Calculated properties

aqueous-phase H3O⁺-promoted hydrolysis of the Si–O linkage in Si(OH)3-OH, 4 further explicit waters, etchant at 1 mol/L, associative path by LC-ωPBE-D3(BJ)/SMD//B3LYP-D4 (remark: this method missed its lab check; in ωB97M-V/SMD it lies below a neighboring minimum, so is no barrier from that side; probably too high, as the hydronium must stay beside the bond) => G_rel of the Si–O bond-forming, H-transfer transition state TS1 (25 °C, zero at separated reactants) 63.3 kJ mol⁻¹
corundum (Al2O3), Ca_Al–Si_Al complex, charge -1, spin 1/2, about C1 symmetry, nucleus: O with 1 Si at 1.72 Å and 3 Al at 1.90 to 2.06 Å, 1.72 Å from the atom with the most spin by HSE06 (remark: this charge is never the stable one) => p-projected spin magnetization within the atom's PAW sphere 0.026 electrons
reaction Ir(hfac)(CO)2* + O* → Ir(CO)2* + CF3C(O)2CHC(CF3)O* on Ir(100), hfac: hexafluoroacetylacetonate by r2SCAN+rVV10//rev-vdW-DF2 (remark: this method puts whole depositions too far uphill) => reaction energy for separately adsorbed reactants and products -0.21 eV
monoclinic HfO2 (space group P21/c), S_O–Si_Hf complex, charge -1, spin 1/2, on the O site with 4 Hf at a mean 2.20 Å, about C1 symmetry, nucleus: O with 4 Hf at 2.13 to 2.34 Å, 5.01 Å from the atom with the most spin by DD-PBE0 on HSE06 geometries (remark: this charge is never the stable one) => isotropic hyperfine parameter a for ¹⁷O -7.86 MHz, ¹⁷O anisotropic HFCC A_aniso (A∥ = A_iso + 2A_aniso) -1.61 MHz, electric quadrupole interaction constant eQV_zz/h of O-17 -0.79 MHz, ∫(ρ↑ − ρ↓) dV over the atom's Voronoi cell 0.018 electrons
α-cristobalite SiO2(101) with 4.9 single silanols per nm², loss peak (mostly the antisymmetric Si-O stretch of O bonded to two Si) in the infrared difference spectrum (after less before, reacting groups only, field normal to the surface, 20 cm-1 line width) of the step O-SiMe3* + AlMe2(OiPr) → O-AlMe(OiPr)* + SiMe4 (earlier: SiMe3(NMe2) binds at O-H and loses NMe2 as HNMe2), 1.6 nm² cell by r2SCAN+rVV10 (remark: not checked against measurements; the product may have lower forms) => equivalent single-line IR intensity of the bleach (peak-height basis, per cell) 340 km/mol
clean InAs (110), reaction GeH4(g) → GeH3* + H* (dissociative adsorption; GeH3 goes to the In atom and H to the As atom) at two bonded surface atoms (bare In and bare As), 1.57 nm² cell by transition-state theory on rev-vdW-DF2//r2SCAN+rVV10 (remark: r2SCAN+rVV10 missed its lab check on barriers) => decadic logarithm of the rate per available site in 1/s, from the gas phase over the barrier, at 1 Torr and 400 °C -3.3, decadic logarithm of the rate per available site in 1/s, from the gas phase over the barrier, at 1 Torr and 550 °C -2.0, decadic logarithm of the rate per available site in 1/s, from the gas phase over the barrier, at 1 Torr and 700 °C -1.0, log10 of the rate constant in s⁻¹ from the adsorbed state at 400 °C 4.1, log10 of the rate constant in s⁻¹ from the adsorbed state at 550 °C 5.6
pristine AlN(10-10), ordered monolayer of the alcohol C8H18O (R-OH → RO* + H*, R = octyl, H* on a surface anion) by rev-vdW-DF2 (remark: this kind of calculation missed its lab check) => most stable coverage by energy per molecule (among 2.59, 3.24 and 4.32) 3.24 molecules/nm²
amorphous indium-gallium oxide (1:5 In:Ga), O atom (bonded to 1 In and 2 Ga; 3.37 Å from the defect) at interstitial H (charge -1; as H on metal; nearest metals Ga at 1.6 Å, In at 2.3 Å, Ga at 3.0 Å, In at 3.1 Å and Ga at 3.2 Å) by r2SCAN (remark: such values missed their lab check; a learned potential made the glass; usually not the lowest form at this charge) => C_Q(¹⁷O) 5.10 MHz, quadrupole asymmetry parameter η 0.14
underdense amorphous InGaZnO4 of density 5.24 g/cm³, In atom (neighbours O at 2.06, 2.10, 2.15 and 2.16 Å; nearest metal Zn at 2.91 Å; 1.86 Å from the defect) at an O vacancy with one H 3.8 Å away (charge 0; as H on metal; the missing O was bonded to 1 In and 2 Zn; the metals nearest to the vacant site are Zn at 1.8 Å, In at 1.9 Å, Zn at 2.1 Å, Zn at 2.5 Å and Zn at 3.2 Å) by r2SCAN (remark: a learned potential made the glass; this form is never the stable one in HSE06) => l = 0 component of the spin population in the atom's PAW augmentation sphere 0.031 electrons, p-projected spin density integrated over the atomic PAW sphere 0.035 electrons, local d spin magnetization in the PAW sphere 0.021 electrons
glassy As2Se3, reaction As-Se + HCl → As-Cl + H-Se of one molecule with one As-Se bond, at one 2.42 Å bond picked as typical, with the attacked As bonded to 3 Se, and the leaving Se to 2 As at an angle of 100° to the bond by r2SCAN+rVV10 (remark: barely checked against measurements; a learned potential made the glass; probably about 0.2 eV too low, to judge by coupled cluster on molecules; a higher saddle may lie on the way) => energy of the activated complex relative to the free gas and the bare glass 1.19 eV, reaction barrier measured from the molecule's most stable state beside the bond 0.40 eV
a rearranged form of fluorinated wurtzite ZnO(10-10), with F, after adsorbing 3.0 HF per nm², 1.34 nm² cell by r2SCAN+rVV10 (remark: a rebuilt layer, which a real surface needn't reach) => nbb,broken per simulation cell 23
amorphous In-Ga-Zn oxide (In:Ga:Zn = 1:3:2), 12 O atoms (those within 4 Å of the defect) at interstitial H (charge -1; as H on metal; nearest metals Zn at 1.7 Å, Zn at 1.7 Å, Ga at 2.6 Å, Ga at 3.0 Å and Zn at 3.6 Å) by r2SCAN (remark: not checked against measurements; a learned potential made the glass; usually not the lowest form at this charge; without the cell's charged background, about 0.2 eV higher per unit of positive charge) => average O 1s XPS binding-energy shift (initial-state approximation, referenced to the same atoms without the defect) -0.07 eV